Calculated properties

A Ni dopant on a Co site (site 2 of 4) in ordered Ta₀.₅Nb₀.₅WCo₄ (P3m1, trigonal) (1 in 24) was studied in r2SCAN meta-GGA, where its DOS near EF (about ±0.4 eV) equals 1.397 states/eV per atom.

Within vdW-DF2, AgAl₄ (I4/mmm, tetragonal) (remark: doubtful) is found to have a DOS near EF (about ±0.4 eV) of 0.371 states/eV per atom.